Calculated properties

With LDA, we obtain for the $\mathrm{Pb_{Ga}}$ defect (site 2 of 2) in alpha′-Ga$_2$S$_3$ (Cc, #9) (substitution level 1/12) (remark: doubtful: it includes the strain energy of another functional's geometry) a substitution energy of 2.27 eV.

With vdW-DF-C09, we obtain for the (10-10) surface of Pd2AgZn6 (P-62m) (6.4 Å film) a density of states within about 0.2 eV of the Fermi level of 0.397 states/eV per atom.

With HSE, we obtain for the (010) surface of La6GeSe5 (C2/m) (6.4 Å film) a density of states within about 0.2 eV of the Fermi level of 0.312 states/eV per atom.

Calculations on the $\mathrm{v_{Ni}}^{0}$ defect in NiV$_7$ (Im$\bar{3}$m, #229) (32-atom simulation cell) with LDA yield a density of states within about 0.4 eV of the Fermi level of 1.340 states/eV per atom.

With GGA-PBEsol, we obtain for the $\mathrm{Bi_{Ge}}$ defect in chalcopyrite ZnGeP$_2$ (substitution level 1/16) (remark: doubtful) a substitution energy of 1.95 eV.

Calculations on AlYSi$_2$(10$\bar{1}$1) (P$\bar{3}$m1, #164) (10.1 Å thick film) with GGA-PBEsol yield a surface energy of 1.53 J/m².

With r²SCAN, we obtain for the (110) surface of Sc2SbTe (P4/mmm) (11.6 Å film) a mean distance to the nearest neighbour of 2.884 Å, a distance between the film's outermost nuclei of 9.233 Å and a shortest distance between two atoms of 2.795 Å.

Calculations on VMnCsCl$_6$(11$\bar{2}$0) (P312, #149) (9.5 Å thick film) with WC yield a net magnetic moment of 0.78 μB per atom.

With r²SCAN, we obtain for Au$_4$Ca$_5$Ge(110) (P4/mmm, #123) (10.0 Å thick film) a work function of 2.92 eV.

With r²SCAN, we obtain for ordered Sr$_{1.5}$Ca$_{0.5}$IrAuIn$_4$ (Cm, #8) a volume of 24.5 Å³ per atom.

With HSE, we obtain for the $\mathrm{V_{Cs}}^{0}$ defect (7-fold site) in LiCs$_2$PO$_4$ (Cmc2$_1$, #36) (32-atom simulation cell) a computed widest gap near the Fermi level of 5.876 eV, a computed gap between filled and empty levels of 0.128 eV, a net spin moment of the cell of 1 μB and a largest spin moment on one atom of 0.150 μB.

With GGA-PBEsol, we obtain for Pb$_2$AcNaSe$_2$S$_2$ (Imm2, #44) a hole mass (harmonic mean over directions) of 0.313 m_e and an energy of mixing from NaAcPb2S4 and NaAcPb2Se4 in the I-4m2 structure of 7.027 meV/atom.

With GGA-PBEsol, we obtain for the $\mathrm{Zr_{Mo}}$ defect in AlB2-type MoB$_2$ (substitution level 1/18) a density of states within about 0.4 eV of the Fermi level of 0.474 states/eV per atom.

With GGA-PBEsol, we obtain for the $\mathrm{P_{B}}$ defect in CoFe$_4$B$_2$Si (Fmmm, #69) (substitution level 1/8) (remark: doubtful: it relaxed to a cell whose proportions differ from the given one's by over 8%) a density of states within about 0.4 eV of the Fermi level of 0.994 states/eV per atom, a spin polarisation near the Fermi level of -34.70 %, a net spin moment of the cell of 22.97 μB and a largest spin moment on one atom of 1.518 μB.

With GGA-PBEsol, we obtain for the (001) surface of NiAu2 (C2/m) (20.1 Å film) a density of states within about 0.2 eV of the Fermi level of 0.875 states/eV per atom, a spin polarisation near the Fermi level of -42.87 % and a largest spin moment on one atom of 0.350 μB.

Calculations on the (110) surface of B19 WIr (Pmma) (5.9 Å film) with r²SCAN yield a work function of 4.65 eV.

Calculations on a vanadium atom occupying a Ti lattice site in TiNaCsO$_3$ (Cmcm, #63) (substitution level 1/8) with HSE yield a computed widest gap near the Fermi level of 3.672 eV, a computed gap between filled and empty levels of 3.672 eV, a net spin moment of the cell of 1 μB and a largest spin moment on one atom of 0.783 μB.

With r²SCAN+SOC, we obtain for α-Pd$_3$Nb a density of states within about 0.4 eV of the Fermi level of 0.476 states/eV per atom.

With r²SCAN, we obtain for the $\mathrm{V_{B}}^{0}$ defect (site 2 of 5) in InB$_5$P$_3$As$_3$ (Cm, #8) (36-atom simulation cell) a mean outward shift of the defect site's first shell of neighbours of -0.156 Å and a largest shift of a host atom of 0.879 Å.

With BEEF-vdW, we obtain for the $\mathrm{V_{Al}}^{0}$ defect in AlCo$_2$Ge$_2$ (P$\bar{3}$m1, #164) (30-atom supercell, referenced to the pure elements) (remark: doubtful: it includes the strain energy of another functional's geometry) a formation energy of 1.90 eV.

Calculations on the $\mathrm{Al_{La}}^{0}$ defect in AlY$_2$LaC (P4/mmm, #123) (40-atom supercell, referenced to the pure elements) with HSE (remark: doubtful: it includes the strain energy of another functional's geometry) yield a formation energy of 1.34 eV.

Calculations on a neutral Na interstitial in NaBiHf2O6 (Imm2) (30-atom cell) with GGA-PBEsol yield a net spin moment of the cell of 0.993 μB.

With PBEsol+DMFT, we obtain for Ta substituting for V in MoVSe2Te2 (P-6m2) (1 in 4) a largest lasting moment of a d shell in the paramagnet of 0.897 μB and a largest instantaneous moment of a d shell of 1.991 μB.

With HSE, we obtain for the (110) surface of Ti4MnRh3 (P4/mmm) (6.3 Å film) a density of states within about 0.2 eV of the Fermi level of 0.471 states/eV per atom.